Calculated properties

Formula, Space group, Functional, Remark, Elastic constant C11 [GPa], Elastic constant C12 [GPa], Elastic constant C13 [GPa], Elastic constant C33 [GPa], Elastic constant C44 [GPa]
Hf3SiO8, "I-42m, tetragonal", DFT (PBEsol), doubtful: the cell is unstable against strain in DFT, 364.4, 247.2, 134.5, 362.3, -5.78